Calculated properties

otherwise H-covered Si(001)-2×1, band of the rock of CH3 bonded to Si (mixed with the wag of SiH2 bonded to C and Ge; Si-C stretch of CH3 bonded to Si; the lower in wavenumber of 2 such; one mode per cell) at the reacting site after the step SiH3CH3(g) → SiH2CH3* + H* (at the two atoms of one dimer (bare Ge and bare Ge)), 2.4 nm² cell by rev-vdW-DF2 (remark: not checked against measurements; the product may have lower forms) -> absolute IR intensity A per cell (E-field perpendicular to the surface) 5.9 km/mol
hydroxylated alpha-Al₂O₃ (0001) carrying 15.3 × 10¹⁴ bridging OH/cm², band of the antisymmetric C-H stretch of CH3 bonded to Si (the higher in wavenumber of 2 such; 2 modes per cell) at the reacting site after the step O-H* + O-SiMe2(NMe2)* → (O)2SiMe2* + HNMe2 (earlier: SiMe2(NMe2)2 binds at O-H and loses NMe2 as HNMe2), 1.4 nm² cell by rev-vdW-DF2 (remark: not checked against measurements; the product may have lower forms) -> absolute IR intensity A per cell (E-field perpendicular to the surface) 4.9 km/mol
α-cristobalite SiO2(101) with 4.9 single silanols per nm², band of the antisymmetric deformation of CH3 bonded to N (11 modes per cell) at the reacting site after the step Mg-O-H* + Hf(NMe2)4 → Mg-O-Hf(NMe2)3* + HNMe2 (earlier: MgCp2 binds at O-H and loses Cp as CpH, then H2O replaces the grafted group's Cp with OH, releasing CpH), 1.6 nm² cell by PBEsol (remark: not checked against measurements; the product may have lower forms; rough, from few k-points) -> I_IR per cell (in-plane, x + y) 75 km/mol
ruthenium(0001) carrying a quarter monolayer of oxygen in hcp hollows, (2×2), band of the skeletal bend at N bonded to two C and two Ru (mixed with the rock of CH3 bonded to N; symmetric Ru-N stretch of N bonded to two C and two Ru; the highest in wavenumber of 3 such; one mode per cell) at the reacting site after the step Ti(NMe2)4 → Ti(NMe2)3* + NMe2*, 1.0 nm² cell by r2SCAN+rVV10 (remark: not checked against measurements; the product may have lower forms) -> absolute IR intensity A per cell (E-field perpendicular to the surface) 0.1 km/mol
β-Si₃N₄(0001) covered with NH₂ (6.0 nm⁻²) and NH (6.0 nm⁻²), band of the symmetric N-H stretch of weakly hydrogen-bonded NH2 bonded to Si (one mode per cell) at the reacting site after the step N-H* + RuCp2 → N-Ru(C5H5)* + CpH, 1.5 nm² cell by PBEsol (remark: not checked against measurements; the product may have lower forms) -> absolute IR intensity A per cell (E-field perpendicular to the surface) 33 km/mol
amorphous InGaZnO₄ with 6.9 OH/nm², band of the Ga-O stretch of OH bonded to Ga and Mo (one mode per cell) at the reacting site before the step O-MoO2Cl* + H2O → O-MoO2(OH)* + HCl (earlier: MoO2Cl2 binds at O-H and loses Cl as HCl), 1.2 nm² cell by r2SCAN+rVV10 (remark: not checked against measurements; one small patch, and a learned potential made the glass) -> absolute IR intensity A per cell (E-field perpendicular to the surface) 20 km/mol
hydroxylated monoclinic HfO₂(-111) with terminal and bridging OH densities of 2.3 and 2.3 nm⁻² respectively, band of the bend of OH bonded to two Hf (the higher in wavenumber of 2 such; one mode per cell) at the reacting site after the step O-H* + ZrCl4 → O-ZrCl3* + HCl, 1.3 nm² cell by r2SCAN+rVV10 (remark: not checked against measurements; the product may have lower forms) -> absolute IR intensity A per cell (E-field perpendicular to the surface) 1.0 km/mol
bare Ni(111), band of the Mo-Cl stretch of Cl bonded to Mo (one mode per cell) at the reacting site after the step MoO2Cl2 → MoO2Cl* + Cl*, 0.8 nm² cell by PBEsol (remark: not checked against measurements; the product may have lower forms) -> absolute IR intensity A per cell (E-field perpendicular to the surface) 29 km/mol
clean Ge(100)-p(2×2) with buckled dimers, band of the symmetric Hf-N stretch of N bonded to two C and Hf (mixed with the rock of CH3 bonded to N; symmetric N-C stretch of CH3 bonded to N; one mode per cell) at the reacting site after the step Hf(NMe2)4 → Hf(NMe2)3* + NMe2*, 1.3 nm² cell by PBEsol (remark: not checked against measurements; another conformer than in r2SCAN+rVV10; the product may have lower forms; rough, from few k-points) -> I_IR per cell (in-plane, x + y) 1.8 km/mol
clean Mo(110), band of the bend of CH bonded to two C and two Mo (mixed with the bend of CH bonded to two C and Mo; C-C stretch of CH bonded to two C and Mo; the 4th highest in wavenumber of 7 such; 2 modes per cell) at the reacting site before the step C5H5* + H* → CpH (earlier: CpH dissociates at a bond to H), 1.1 nm² cell by PBEsol (remark: not checked against measurements) -> absolute IR intensity A per cell (E-field perpendicular to the surface) 1.4 km/mol
AlN(10-10) with 1 ML NH₂ atop surface Al and 1 ML H atop surface N (one per site), band of the symmetric N-H stretch of NH2 bonded to Al and Hf (one mode per cell) at the reacting site before the step N-H* + N-Hf(NH2)3* → (N)2Hf(NH2)2* + NH3 (earlier: HfCl4 binds at N-H and loses Cl as HCl, then NH3 replaces the grafted group's Cl with NH2, releasing HCl (three times)), 0.9 nm² cell by PBEsol (remark: not checked against measurements; another conformer than in r2SCAN+rVV10; rough, from few k-points) -> I_IR per cell (in-plane, x + y) 3.9 km/mol
bare Al(111), band of the Al-Mo stretch of Mo bonded to four Al and four Cl (mixed with the motion of the slab's own bonds; Al-Cl stretch of Cl bonded to Al and Mo; one mode per cell) at the reacting site after the step MoCl5 → MoCl4* + Cl*, 1.1 nm² cell by PBEsol (remark: not checked against measurements; the product may have lower forms) -> absolute IR intensity A per cell (E-field perpendicular to the surface) 0.1 km/mol